Calculated properties

formula & symmetry & case & theory & remark & result \\
\hline
bixbyite In2O3 & No. 206 & Ag substituting for In, In site in a shell of 6 O, mean radius 2.18 Å, charge states +1 and 0 with net moments of 1 μB and 0 μB respectively, the 0 state being metastable & DD-r2SCAN & - & generalized coordinate change ΔQ, charge states +1/0 2.35 amu^½ Å; largest atomic displacement between the +1 and 0 charge states 0.27 angstrom \\
near-interface O vacancy in SiO2/Si(110) & - & z = 4.3 Å into a-SiO2 (z = 0 at interface 1), bonding neighbors: 2 Si & HSE06 & one site in one model; one charge is only metastable; this method missed its lab check & offset ΔQ of the potential energy minima in the configuration coordinate diagram, +2/+1 3.3 amu^½ Å \\
quartz (SiO2) & No. 154 & O vacancy next to an O vacancy, total spin moment of 0 μB in the 0 charge state and 1 μB in the -1 charge state, with a metastable structure in the 0 charge state & DD-r2SCAN & - & generalized coordinate change ΔQ, charge states 0/-1 4.01 amu^½ Å; largest atomic displacement between the 0 and -1 charge states 0.38 angstrom \\
β-Ga2O3 & - & O vacancy next to S substituting for O, at O sites with 3 Ga neighbors (average 1.91 Å) and 4 Ga neighbors (average 2.01 Å), spin moment 1 μB in the +3 charge state and 0 μB in the +2 charge state & HISS & one charge is never the lowest (negative U); the same atoms are lower as another defect; the pair isn't bound at some charges & generalized coordinate change ΔQ, charge states +3/+2 2.86 amu^½ Å; largest atomic displacement between the +3 and +2 charge states 0.32 angstrom \\
diamond cubic Si & Fd-3m & Te on Si's site next to interstitial C, net spin 1 μB at charge +1 and 0 μB at charge 0 & DD-r2SCAN & - & generalized coordinate change ΔQ, charge states +1/0 1.04 amu^½ Å; largest atomic displacement between the +1 and 0 charge states 0.10 angstrom \\
diamond (C) & - & substitutional Y, total magnetic moment 1 μB for q = +2 and 0 μB for q = +1 & HSE06 & may be a broken-symmetry spin state; the spin is unsure & generalized coordinate change ΔQ, charge states +2/+1 2.64 amu^½ Å; largest atomic displacement between the +2 and +1 charge states 0.25 angstrom \\
zinc-blende CdTe & No. 216 & Os substituting for Cd, total magnetic moment 1 μB for q = +1 and 2 μB for q = 0 & HISS & the spin is unsure & generalized coordinate change ΔQ, charge states +1/0 5.32 amu^½ Å; largest atomic displacement between the +1 and 0 charge states 0.20 angstrom \\
4H-SiC & - & Cl substituting for C next to As substituting for Si, C(h) and Si(h) sites, M = 0 μB (q = 0) and 1 μB (q = -1) & HSE06 & depends on the cell's size & generalized coordinate change ΔQ, charge states 0/-1 1.40 amu^½ Å; largest atomic displacement between the 0 and -1 charge states 0.24 angstrom \\
m-HfO2 & - & Si substituting for Hf next to C substituting for O, O site surrounded by 4 Hf atoms averaging 2.20 Å away, m_tot(q = -1) = 1 μB, m_tot(q = -2) = 0 μB & DD-r2SCAN & one charge is never the lowest (negative U) & generalized coordinate change ΔQ, charge states -1/-2 2.62 amu^½ Å; largest atomic displacement between the -1 and -2 charge states 0.12 angstrom \\
tetragonal SrTiO3 & I4/mcm & vacancy of Ti, net spin 1 μB at charge -1 and 0 μB at charge -2, in a metastable form at charge -1 & DD-r2SCAN & one charge is never the lowest (negative U); depends on the cell's size; may include a distortion of the host itself & generalized coordinate change ΔQ, charge states -1/-2 3.25 amu^½ Å; largest atomic displacement between the -1 and -2 charge states 0.24 angstrom \\
baddeleyite (ZrO2) & - & Se substituting for O, O site in a shell of 3 Zr, mean radius 2.09 Å, charge states +4 and +3 with net moments of 0 μB and 1 μB respectively, the +4 state being metastable & HSE06 & it has rearranged away from the named sites; one charge is never the lowest (negative U) & generalized coordinate change ΔQ, charge states +4/+3 4.51 amu^½ Å; largest atomic displacement between the +4 and +3 charge states 0.45 angstrom \\
w-AlN & - & N vacancy next to Si substituting for Al, total magnetic moment 1 μB for q = +1 and 0 μB for q = 0 & DD-r2SCAN & - & generalized coordinate change ΔQ, charge states +1/0 1.42 amu^½ Å; largest atomic displacement between the +1 and 0 charge states 0.12 angstrom \\